First-principles data

MoO2Cl2 on unpassivated NiAl(110), molecular adsorption, coverage 1.08 nm⁻² | vdW-DF2 | shortest Mo(adsorbate)-Ni(surface) bond length 2.32 Å